PBE+D3 predicts that Na2Ba6BiSbO12 (R-3) (remark: doubtful: it includes the strain energy of another functional's geometry) has a formation energy referenced to the R-3c phases of NaBa3BiO6 and NaBa3SbO6 of 0.642 meV per atom.